DFT results

## hydroxylated wurtzite ZnO(0001), with 5.6 bridging OH per nm², reaction MoO2Cl2 → MoO2Cl* + Cl* at a full inhibitor layer of aniline (bound by aniline + OH* → C6H6N* + H2O; 4.9 per nm²), less one molecule per cell,, 1.44 nm² cell, gas at 10 Pa
transition-state theory on rev-vdW-DF2//r2SCAN+rVV10 results
remark: not checked against measurements; from a constrained structure, not a true saddle; in the adsorbed product the ligand only bridges to the surface; other bonds change too; the polar slab has an unscreened field; the product can fall back, so it assumes a further step that takes 1 s; the top may be a constrained point on the way into the layer; the top of the way in, as none of the reaction's own was located; with estimated vibrations
log10 of the net rate per site in s⁻¹ at 250 °C, ignoring competing reactions: -4.6
log10 of the net rate per site in s⁻¹ at 400 °C, ignoring competing reactions: -5.6
log10 of the net rate per site in s⁻¹ at 550 °C, ignoring competing reactions: -7.1